Calculated properties

[r²SCAN] monoclinic PbSiS2Se2 (space group C2): average electron effective mass = 0.56 m0
[r²SCAN] tetragonal Ca2AuAg (space group P4/mmm): elastic stiffness coefficient c13 = 37.75 GPa, elastic stiffness coefficient c33 = 69.35 GPa, elastic stiffness coefficient c44 = 22.00 GPa, polycrystalline Poisson's ratio ν (Hill average) = 0.322, polycrystalline longitudinal elastic wave velocity vl = 3.353 km s⁻¹, isotropic aggregate VS = 1.720 km s⁻¹
[HSE] cubic SrCaAuAs (space group F-43m): theoretical bandgap energy = 0.68 eV
[PET-MAD-S 1.6 (machine-learned potential)] hexagonal YCu2Ga3 (space group P6/mmm): bulk modulus B0 = 85 GPa
[r²SCAN] tetragonal LaSi2TaO8 (space group I-4) (remark: doubtful): average electron effective mass = 3.99 m0
[SCAN+rVV10] orthorhombic Cs2CdS2 (space group Ibam): theoretical bandgap energy = 2.80 eV
[HSE] Ag2ZnSiO4 (space group I-42m): theoretical bandgap energy = 2.04 eV
[optPBE-vdW] tetragonal MgNi2P2 (space group I4/mmm): D(E) averaged from about 0.2 eV below to about 0.2 eV above EF = 0.436 states/eV per atom
[r²SCAN] monoclinic CdZn3W4S16 (space group P2) (remark: doubtful: it includes the strain energy of another functional's geometry): ΔHf = -0.47 eV atom⁻¹
[LDA] cubic V3Ru (space group Pm-3n): D(E) averaged from about 0.2 eV below to about 0.2 eV above EF = 0.795 states/eV per atom
[RPA@r²SCAN] CuAu-ordered CuAlSe2: ΔHf = -0.83 eV atom⁻¹
[r²SCAN+SOC] hexagonal Sc2PBi (space group P63/mmc), under 0.5 GPa: theoretical bandgap energy = 0.00 eV
[r²SCAN] rhombohedral CaNiF6 (space group R-3): theoretical minimum direct energy gap = 2.397 eV
[r²SCAN] rhombohedral ZrSiC2 (space group R3m): ΔHf = -0.11 eV atom⁻¹
[HSE] BiInO3 (space group Pna21), +2.4% biaxial strain in the (001) plane: theoretical bandgap energy = 4.08 eV
[HSE] rhombohedral Mg3Zn4S5Se2 (space group R3m), shear strain of +2.4% between the [0001] and [11-20] directions: theoretical minimum direct energy gap = 2.944 eV, strain energy = 0.776 meV atom⁻¹, tangential stress = 0.470 GPa